DFT results

1. Na2H2P2O7·6H2O [C2/c], (110) surface: r2SCAN+rVV10 surface energy σ 0.43 J m⁻²